Calculated properties

TiAu2 [I4/mmm] | r²SCAN | crystal cohesive energy: 4.33 eV/atom
tetragonal Ag2 K1 P1 S4 [I-42m] | r²SCAN | crystal cohesive energy: 3.32 eV/atom
orthorhombic Ga1 Gd4 S9 Sb1 [Aea2] | r²SCAN | crystal cohesive energy: 4.98 eV/atom
rhombohedral Ir3 La1 [R-3m] | r²SCAN | crystal cohesive energy: 6.91 eV/atom